Simulation summary

Mn at the Σ5 (001) twist boundary in face-centred cubic Rh, one solute atom per 0.72 nm²
functional: PBEsol
remark: the same calculation in r2SCAN missed its lab check
E$_{seg}$ at the most favorable segregation site, relative to a substitutional site in bulk Rh (negative if bound): 0.04 eV

H interstitial near the m-HfO$_{2}$(001)/a-SiO$_{2}$ interface, 6.3 Å into the amorphous SiO2 from interface 1, bonded to 1 O at charge +1, bonded to 1 Si at charge -1
functional: HSE06
remark: one site in one model; a metastable level; its depth differs with its charge; this method missed its lab check; includes rebonding
optical charge-transition level (-1 → 0) above E$_{V}$ of m-HfO$_{2}$: 0.72 eV
relaxation energy after the vertical transition from charge -1 to 0: 2.58 eV
ΔQ (0/-1): 8.6 amu^½ Å

the reaction cyclo[CH(SiH3)CHCHCHCH]* → (Cp)* + SiH3* on Si-terminated PtSi(011) (axes b < a < c)
functional: rev-vdW-DF2
breaking Si-C bond distance at the TS: 2.08 Å
ν$_{imag}$ of the transition state (magnitude, slab frozen): 122 cm^-1
q$_{Bader}$(ads) at the TS: -0.10 e
zero-point energy correction to the forward activation energy: -0.07 eV

amorphous mixed oxide of indium, gallium and zinc in the atomic proportions 1:3:2, O atom (bonded to 2 In and 2 Ga at 1.91 to 2.55 Å), defect-free, quenched sample 3
functional: LAK on r2SCAN geometries
remark: such values missed their lab check; a learned potential made the glass
C_Q (e²qQ/h) of ¹⁷O: 3.68 MHz